DFT results

Crystal & System & Theory & Remark & ε(-2/-3) − E_VBM, Si0.5Ge0.5 [eV] & Conduction band minimum of Si0.5Ge0.5 minus the (-2/-3) charge transition level [eV] & Thermodynamic charge-state transition energy (-2/-3) measured from the valence band top of amorphous SiO2 [eV] & Separation between the amorphous SiO2 conduction-band edge and the -2/-3 trap level, EC − Et [eV] \\
\hline
a Ge vacancy near the interface of SiO2 on Si0.5Ge0.5(001) strained to Si & 9.1 Å into the Si0.5Ge0.5 from interface 2, at a site bonded to 2 Ge + 2 Si & HSE & one site in one model; one charge is only metastable; a nearby site is lower; a lower state of another sort isn't counted; not converged with the cell's size; this method missed its lab check & 1.00 & -0.27 & 5.71 & 1.77 \\